First-principles data

## Sc4InGeC2 in P-6m2, (11-20) face, d_slab = 6.6 Å
DFT-r2SCAN results
average DOS within approximately ±0.2 eV of the Fermi level: 0.343 states/eV per atom

## Zr2PS2 in R-3m, nanosheet, 1-layer slab
HSE06+D3(BJ) results
average DOS within approximately ±0.2 eV of the Fermi level: 0.308 states/eV per atom

## TiGa in I41/amd, (001) surface, 14.4 Å film
DFT-r2SCAN results
average DOS within approximately ±0.2 eV of the Fermi level: 0.570 states/eV per atom

## Mn2Zn5 in C2/c, (001) face, d_slab = 10.2 Å
DFT-PBEsol results
remark: not the ground state
average DOS within approximately ±0.2 eV of the Fermi level: 0.588 states/eV per atom
spin polarisation in the vicinity of the Fermi level: -33.91 %
largest on-site spin moment: 3.627 μB

## YIr2P2 in P4/nmm
TASK results
average DOS within approximately ±0.2 eV of the Fermi level: 0.317 states/eV per atom

## Li2OsCl6 in R-3, sheet, 1 layer
DFT (LDA) results
average DOS within approximately ±0.2 eV of the Fermi level: 0.680 states/eV per atom
spin polarisation in the vicinity of the Fermi level: -99.23 %
largest on-site spin moment: 1.386 μB

## Au3AgSn3 in R-3, (0001) face, d_slab = 11.5 Å
DFT-r2SCAN results
remark: doubtful
average DOS within approximately ±0.2 eV of the Fermi level: 0.346 states/eV per atom

## CePdIn4 in Cmcm, (110) face, d_slab = 4.4 Å
BEEF-vdW results
average DOS within approximately ±0.2 eV of the Fermi level: 2.668 states/eV per atom
largest on-site spin moment: 1.054 μB

## LiMgPtSb in F-43m, (110) face, d_slab = 4.6 Å
DFT-PBEsol results
average DOS within approximately ±0.2 eV of the Fermi level: 0.358 states/eV per atom

## Mn2Te3 in P6_3/mcm, (10-11) face, d_slab = 8.1 Å
DFT (LDA) results
average DOS within approximately ±0.2 eV of the Fermi level: 0.617 states/eV per atom
spin polarisation in the vicinity of the Fermi level: -15.29 %
largest on-site spin moment: 3.399 μB

## Hf5N4 in R-3m
rev-vdW-DF2 results
average DOS within approximately ±0.2 eV of the Fermi level: 0.472 states/eV per atom

## PdAuCu3 in C2/c
WC results
average DOS within approximately ±0.2 eV of the Fermi level: 0.303 states/eV per atom

## Rh5Cu in C2/m, (110) face, d_slab = 10.2 Å
AM05 results
average DOS within approximately ±0.2 eV of the Fermi level: 1.737 states/eV per atom

## TiMo3 in Cmmm
DFT-r2SCAN results
average DOS within approximately ±0.2 eV of the Fermi level: 0.834 states/eV per atom
mean Fermi speed: 4.594 10⁵ m/s

## Sc4Au2CuGa in R-3m
DFT-r2SCAN results
average DOS within approximately ±0.2 eV of the Fermi level: 0.608 states/eV per atom

## MnCuGa in P-6m2, (11-20) face, d_slab = 10.2 Å
AM05 results
average DOS within approximately ±0.2 eV of the Fermi level: 0.664 states/eV per atom
spin polarisation in the vicinity of the Fermi level: -41.12 %
largest on-site spin moment: 3.391 μB

## LaIr2PdAl4 in R-3m, (10-10) face, d_slab = 3.7 Å
DFT-HSE06 results
remark: doubtful
average DOS within approximately ±0.2 eV of the Fermi level: 0.430 states/eV per atom

## BaMn2Bi2 in I4/mmm, (101) face, d_slab = 8.6 Å
DFT-HSE06 results
remark: not the ground state
average DOS within approximately ±0.2 eV of the Fermi level: 0.206 states/eV per atom
spin polarisation in the vicinity of the Fermi level: -14.15 %
largest on-site spin moment: 4.461 μB

## V5Cr in Cmmm, (100) face, d_slab = 10.4 Å
DFT-HSE06 results
average DOS within approximately ±0.2 eV of the Fermi level: 0.957 states/eV per atom

## HfZr5N5 in C2/m, (100) face, d_slab = 9.6 Å
DFT-HSE06 results
remark: doubtful
average DOS within approximately ±0.2 eV of the Fermi level: 0.350 states/eV per atom

## Cu2FeSnS4 in I-42m, (100) surface, 10.8 Å film
DFT-r2SCAN results
remark: not the ground state
average DOS within approximately ±0.2 eV of the Fermi level: 0.350 states/eV per atom
spin polarisation in the vicinity of the Fermi level: 54.56 %
largest on-site spin moment: 3.419 μB

## Sc5Sb4Se in Immm, (001) face, d_slab = 10.1 Å
DFT-HSE06 results
average DOS within approximately ±0.2 eV of the Fermi level: 0.278 states/eV per atom

## Sr2Au3Ag in Cm
r2SCAN+SOC results
average DOS within approximately ±0.2 eV of the Fermi level: 0.304 states/eV per atom

## TaPd3 in Pmmn, (001) surface, 9.7 Å film
optB88-vdW results
average DOS within approximately ±0.2 eV of the Fermi level: 0.617 states/eV per atom

## Nb2CuSi2 in Immm, (100) face, d_slab = 5.5 Å
DFT-HSE06 results
average DOS within approximately ±0.2 eV of the Fermi level: 0.795 states/eV per atom

## Co2AgAl in P-6m2
HISS results
average DOS within approximately ±0.2 eV of the Fermi level: 0.279 states/eV per atom
spin polarisation in the vicinity of the Fermi level: -18.17 %
largest on-site spin moment: 1.946 μB

## TaW2Mo in Imm2
DFT-r2SCAN results
average DOS within approximately ±0.2 eV of the Fermi level: 0.357 states/eV per atom
mean Fermi speed: 8.066 10⁵ m/s

## CaAgGe2, film with its surfaces parallel to the (010) planes, thickness: approx. 8 Å, indexing: ordered cell
DFT-PBEsol results
average DOS within approximately ±0.2 eV of the Fermi level: 0.453 states/eV per atom

## AuCuSi in F-43m, (110) face, d_slab = 6.1 Å
vdW-DF3-opt1 results
average DOS within approximately ±0.2 eV of the Fermi level: 0.412 states/eV per atom

## Ti4SnBiN2 in P-6m2, (11-20) face, d_slab = 4.8 Å
DFT-PBEsol results
average DOS within approximately ±0.2 eV of the Fermi level: 0.718 states/eV per atom

## W6Mo in I4/mmm, (001) face, d_slab = 11.0 Å
DFT-r2SCAN results
average DOS within approximately ±0.2 eV of the Fermi level: 0.835 states/eV per atom

## Ba2Cu3BiO6 in P4/mmm, (101) face, d_slab = 11.0 Å
DFT-r2SCAN results
average DOS within approximately ±0.2 eV of the Fermi level: 0.396 states/eV per atom